Computed values

Within HSE06, Sn substituting for Sb (site 2 of 5) in In2Ga4PSb5 (P3m1) (5% Sn) is found to have a calculated gap between filled and empty levels of 0.000 eV.
the (110) cubic Rb3RhH6 surface (Fm-3m) (9.1 Å film) was studied in r²SCAN, where its surface energy equals 0.41 J/m².
tetragonal ordered RhGa0.25Al0.75 (P4/mmm) was studied in r²SCAN, where its lattice constant a equals 4.218 Å and its lattice constant c equals 5.968 Å.
Rb substituting for Cs in Cs2MgSnTe4 (I-42m) (1 in 8) was studied in DD-r²SCANH, where its calculated widest gap near the Fermi level equals 2.335 eV and its calculated gap between filled and empty levels equals 2.335 eV.
Within r²SCAN, a Ga atom occupying a Sn lattice site (10-fold site) in monoclinic Ti7Sn4 (C2/m) (1 in 12) is found to have a lattice constant a of 9.844 Å, a lattice constant b of 5.687 Å, a lattice constant c of 8.055 Å, a mean distance from the doped site to its 10 nearest neighbours of 2.759 Å and a change in volume per atom of -1.132 %.
monoclinic CuGe2P3 (Cc) was studied in PBEsol, where its shear modulus (Hill average) equals 54.05 GPa, its Young's modulus (Hill average) equals 135.0 GPa, its Poisson's ratio (Hill average) equals 0.249, its longitudinal speed of sound in a polycrystal equals 6.062 km/s, its transverse speed of sound in a polycrystal equals 3.503 km/s and its elastic Debye temperature equals 434.2 K. Measurements on CuGe2P3 (sphalerite, F-43m) find a Debye temperature of 710 K (calorimetric, high-temperature limit, approximate, from heat capacity at 180-550 K, heat flow calorimetry).
the (100) orthorhombic ordered Rb0.5Li0.5Br surface (Immm) (6.4 Å film) was studied in PBEsol+D3, where its calculated band gap equals 3.69 eV.
the (010) monoclinic LaAuS2 surface (C2/m) (6.9 Å film) was studied in HSE06, where its electron affinity equals 3.01 eV.